First-principles data

barium scandium molybdenum oxide (Ba2ScMoO6) (Fm-3m) / DFT-r2SCAN / computed bandgap 0.0 eV
C6H2B2Cl2O4 (P-1) / DFT (LDA) / computed bandgap 3.2 eV
sodium lithium zinc oxide (NaLiZnO2) (P3m1), under uniaxial strain of -1.2% in the [0001] direction / DFT-r2SCAN / computed bandgap 2.3 eV
Y2TaNbSn2 intermetallic (P-4m2), shear strain of +3% between the [110] and [001] directions / HISS / computed bandgap 0.0 eV